Calculated properties

compound; space group; system; functional; remark; result
atomic O adlayer on Si-terminated NbSi2(10-12); -; surface cell area 1.53 nm²; rev-vdW-DF2; "the surface itself rearranges; at best metastable in rev-vdW-DF2; may be far too high, as forms that rebuild the surface were set aside"; "φ (coverage 21.5 nm⁻²) 5.77 eV; average Bader charge per adsorbate at a coverage of 21.5 nm⁻² -1.52 e"
first transition state in the aqueous cleavage of the Si-H bond of Si(OSiH3)3-H (a cluster model of silicon's native oxide) by water; -; "3 further explicit waters, in pure water, associative path; at this point: Si-O forms and 2 H transfers"; ωB97M-V/SMD//B3LYP-D4; -; "Si-H Wiberg bond order (bond to the leaving group) 0.80; central Si atomic charge (IAO) 1.61 e; intrinsic atomic orbital (IAO) charge of the departing hydrogen -0.25 e; Si-O WBO (bond being formed) 0.52"
substrate-free film of 5 cation layers cut parallel to (001) from crystalline SnO2 of the α-PbO2 structure type (Pbcn); -; pristine surface, indexed using lattice parameters 4.7, 5.7 and 5.2 Å; one-shot HSE06 on r2SCAN+rVV10 orbitals and geometries; not checked against measurements; "γ_surf (mean of both faces) 1.56 J/m²; excess energy over the rutile-type (P42/mnm) bulk crystal 587.6 meV per cation; bulk energy difference ΔE (parent crystal minus P42/mnm rutile) 59.5 meV per cation"
methylated amorphous SiO2 with 2.8 Si-CH3/nm² and 1.4 OH/nm² (model of SiOCH); -; "reaction Ru(tmm)(CO)3 → Ru(tmm)(CO)2* + CO (Ru(tmm)(CO)3 = tricarbonyl(trimethylenemethane)ruthenium) at a full inhibitor layer of butyltrihydroxysilane (bound by Si(nBu)(OH)3 → SiC4H11O3* + H*; 2.8 per nm²), less one molecule per cell,, in-plane cell area 1.45 nm², pressure of the gas 10 Pa"; transition-state theory on optB88-vdW//r2SCAN+rVV10; "not checked against measurements; from a constrained structure, not a true saddle; one patch of a glass that a learned potential made; the slab may have a lower form; with estimated vibrations"; "log10(r_net / s⁻¹) per site at 150 °C, competing reactions neglected -13.2; log10(r_net / s⁻¹) per site at 250 °C, competing reactions neglected -10.8; log10(r_net / s⁻¹) per site at 350 °C, competing reactions neglected -9.1"
monoclinic ZrHfO4; Pc; Ti at the Hf position, polar orthorhombic phase, Hf and Zr in alternate (001) planes, charge -1, spin 1/2, about C1 symmetry, nucleus: O with 1 Hf at 2.01 Å, 1 Zr at 2.11 Å and 1 Ti at 2.13 Å, 2.13 Å from the atom with the most spin; PBEsol on HSE06 geometries; -; "¹⁷O hyperfine coupling (Axx + Ayy + Azz)/3 1.57 MHz; anisotropic ¹⁷O hyperfine coupling constant b (A∥ = a + 2b) -1.44 MHz; ¹⁷O quadrupole coupling constant 1.54 MHz; ∫(ρ↑ − ρ↓) dV over the atom's Voronoi cell 0.015 electrons"
orthorhombic CoW2B2; Immm; single-crystalline, (101) top surface, I ∥ [11-1], specularity parameter p = 0 at all surfaces; r2SCAN + a Boltzmann size-effect model; "not checked against measurements; its bulk resistivity comes from a calculation that missed its lab check"; "square-wire resistivity at 295 K and 5 nm linewidth 46.6 μΩ·cm; square-wire resistivity at 295 K and 10 nm linewidth 33.5 μΩ·cm; square-wire resistivity at 295 K and 20 nm linewidth 27.0 μΩ·cm"
4H-SiC; P6_3mc; O-H pair (O_C–H_i), 4H polytype, charge -1, C1 symmetry, local vibrational mode: the 3rd highest of 4, a bend or wag of H across its bonds to Si and Si; PBEsol at r2SCAN's lattice; -; harmonic frequency 1188 cm^-1
tetragonal (P42/nmc) HfO2 with Y on 6.25% of the cation sites and compensating vacancies on 1.56% of the O sites; -; clamped to the polar phase's (111) plane at +2% biaxial strain, in its own lowest orientation, one quasi-random Hf30Y2O63 cell; r2SCAN+rVV10; "this method missed its lab check; the tetragonal cell is distorted, and is tetragonal only on average"; "average clamped static dielectric constant 27.3; static κ normal to the film at fixed strain, fourfold axis about 55° off the film normal 23.9; lowest eigenvalue of the clamped static dielectric tensor 19.2; intermediate principal static κ at fixed strain 28.0; ε_max^S (static, largest principal value) 34.6"
gas-phase reaction SiH3(nPr) → SiH2 + C3H8; -; -; CCSD(T)//PBE0-D3(BJ); the same calculation in ωB97M-V missed its lab check; one-step enthalpy of the transition state relative to the reactants at 298 K 288.4 kJ mol⁻¹
the (310) twin boundary in MnP-type NiSi; -; -; DFT (r2SCAN); not checked against measurements; "grain boundary energy per unit area 0.884 J/m²; excess volume per unit area 0.10 angstrom"
Si(100)(2×1) with two Cl atoms per dimer (one on each Si); -; etch step (*Si)2(*SiCl)Si• + CCl4(g) → (*Si)2(*SiCl)SiCl + CCl3(g) (the dangling bond taking Cl from CCl4), 1.18 nm² surface cell; HSE06-D3(BJ)//r2SCAN+rVV10; its k-points omit Γ, so the gap may be too wide; "calculated band gap of the thin slab before the reaction step, including surface states 1.48 eV; slab HOMO energy vs. vacuum before the reaction step -6.32 eV; energy of the lowest unoccupied state of the initial slab, referenced to vacuum -4.84 eV; calculated gap between the highest occupied and lowest unoccupied levels of the thin slab, surface states included, after the step and loss of any gaseous product 1.96 eV; position of the slab's highest occupied electronic level after the step and loss of any gaseous product (vacuum level set to zero) -6.49 eV; lowest unoccupied energy level of the slab relative to vacuum after the reaction step and removal of any gaseous product -4.54 eV"
C; Fd-3m; F on C's site, charge -1, spin 1, about C3v symmetry, nucleus: C with 4 C at 1.53 to 1.55 Å, 2.34 Å from the atom with the most spin, mean of 6 alike; hybrid DFT (HSE06); -; "¹³C isotropic hyperfine parameter a_iso 14.4 MHz; dipolar ¹³C hyperfine coupling constant T (A∥ = a_iso + 2T) 1.57 MHz; ∫(ρ↑ − ρ↓) dV over the atom's Voronoi cell 0.025 electrons; s-orbital spin population in the atom's PAW sphere 0.004 electrons; atomic p spin population ρp (PAW sphere) 0.014 electrons"
amorphous InGaZnO4; -; "O atom (bonded to 1 In, 1 Ga and 2 Zn; 3.12 Å from the defect) at interstitial H (charge -1; as H on metal; nearest metals Zn at 1.6 Å, Zn at 1.8 Å, In at 2.7 Å, In at 2.7 Å and Zn at 3.2 Å)"; DFT (r2SCAN); "such values missed their lab check; a learned potential made the glass; usually not the lowest form at this charge; includes a lasting rearrangement of the glass"; "¹⁷O C_Q -3.01 MHz; asymmetry parameter η of the electric field gradient tensor 0.59"
CH2C(CH2)NC(CH3)NC(CH2)CH2* -> CH2C(CH)NC(CH3)NC(CH2)CH2* + H* on δ-Ni2Si(100) with Ni termination, in the b < a < c setting; -; -; RPBE//rev-vdW-DF2; -; intrinsic activation energy of the surface step, from the adsorbed reactant 0.99 eV
gaseous Mo(PhMe)2; -; -; PBE0-D3(BJ); -; "shortest center-to-ligand Mo-C bond length 2.262 angstrom; maximum molybdenum-carbon bond distance, central atom to ligand 2.276 angstrom; IAO atomic charge at the Mo center 0.37 e; Bader charge of the central Mo atom 0.95 e"
amorphous phase of In-Ga-Zn-O with 1:2:1 cation stoichiometry; -; "O atom (bonded to 3 In and 1 Zn; 2.90 Å from the defect) at an O vacancy holding one H (charge +1; as H on metal; the missing O was bonded to 3 In and 1 Ga; nearest metals In at 1.9 Å, In at 2.5 Å, In at 2.6 Å, Ga at 2.7 Å and Zn at 3.0 Å)"; DFT (r2SCAN); "such values missed their lab check; a learned potential made the glass; includes a lasting rearrangement of the glass"; "¹⁷O C_Q 2.69 MHz; asymmetry parameter η of the electric field gradient tensor 0.10"